1. CoNi₂Sb₈ (P1̄): DFT-PBEsol density of states within about 0.4 eV of the Fermi energy 0.483 states/eV per atom
2. Li (I4/mmm): HSEsol density of states within about 0.4 eV of the Fermi energy 0.401 states/eV per atom